Within r²SCAN, ordered Cs$_{3}$SrSiS$_{4}$I$_{0.5}$Br$_{0.5}$ (space group P2$_{1}$, #4) is found to have a mass per unit volume of 3.55 g/cm^3, an energy relative to the most stable decomposition products of 19 meV atom⁻¹ and a crystal binding energy relative to isolated atoms of 3.82 eV atom⁻¹.
Within r²SCAN, Bi$_{6}$FeMn$_{5}$ (space group R-3, #148) is found to have a mass per unit volume of 9.21 g/cm^3, an energy relative to the most stable decomposition products of 69 meV atom⁻¹, a crystal binding energy relative to isolated atoms of 2.84 eV atom⁻¹ and a Fermi-level density of states of 0.42 per eV per atom.
Within r²SCAN, VCu$_{2}$LiS$_{4}$ (space group P-42m, #111) is found to have a mass per unit volume of 3.05 g/cm^3, an energy relative to the most stable decomposition products of -5 meV atom⁻¹ and a crystal binding energy relative to isolated atoms of 4.14 eV atom⁻¹.
Within r²SCAN, Mg5Al6O14 (space group Pmma) is found to have a mass per unit volume of 3.57 g/cm^3, an energy relative to the most stable decomposition products of 44 meV atom⁻¹ and a crystal binding energy relative to isolated atoms of 5.96 eV atom⁻¹.